Simulation summary

According to ωB97M-V//ωB97X-D3(BJ), gaseous Ru(CO)4(NH3) (name: amminetetracarbonylruthenium) has a C 2p share of the extra electron's orbital in the fragmented anion of 42 %, a Ru 4d share of the extra electron's orbital in the fragmented anion of 19 %, a O 2p share of the extra electron's orbital in the fragmented anion of 19 %, a C 2s share of the extra electron's orbital in the fragmented anion of 8 %, a share of the extra electron's orbital in the fragmented anion that lies outside the free atoms' occupied shells of 8 % and a root-mean-square radius of the extra electron's orbital in the fragmented anion of 2.1 Å.

At the ωB97M-V//ωB97X-D3(BJ) level, gaseous Ru(CO)4(NMe3) (name: tetracarbonyl(trimethylamine)ruthenium) shows a C 2p share of the extra electron's orbital in the fragmented anion of 42 %, a Ru 4d share of the extra electron's orbital in the fragmented anion of 19 %, a O 2p share of the extra electron's orbital in the fragmented anion of 19 %, a C 2s share of the extra electron's orbital in the fragmented anion of 9 %, a share of the extra electron's orbital in the fragmented anion that lies outside the free atoms' occupied shells of 8 % and a root-mean-square radius of the extra electron's orbital in the fragmented anion of 2.2 Å.